First-principles data

Be2HgSe3 (Cc, No. 9)
functional: DFT-r2SCAN
hole eff. mass (directional harmonic avg.): 0.423 mₑ

In2O3 (Cmcm, No. 63)
functional: DFT-r2SCAN
hole eff. mass (directional harmonic avg.): 2.592 mₑ

HgCd3Zn4Te8 (R3m), +3.6% shear strain between [0001] and [1-100]
functional: AK13
hole eff. mass (directional harmonic avg.): 0.318 mₑ

LaMg2O6Ta (R-3, No. 148), uniaxial [11-20] strain of +3%, laterally clamped
functional: DFT-PBEsol
remark: doubtful
hole eff. mass (directional harmonic avg.): 2.580 mₑ

CaO8S2Sr (R-3, No. 148), ε_[0001] = -0.8%, uniaxial
functional: WC
hole eff. mass (directional harmonic avg.): 2.857 mₑ

C6H2Cl2O4 (P21/c, No. 14), at 6 GPa
functional: DFT-r2SCAN
hole eff. mass (directional harmonic avg.): 2.077 mₑ

Ag2ZnGa2S5 (Cm), -1% biaxial strain in the (001) plane
functional: DFT-PBEsol
remark: doubtful
hole eff. mass (directional harmonic avg.): 0.715 mₑ

C18H12As4 (P-1)
functional: r2SCAN+D3(BJ)
remark: doubtful: the cells may differ in a second way, such as a distortion that only some of them made, so their differences needn't come from the stated change
hole eff. mass (directional harmonic avg.): 0.781 mₑ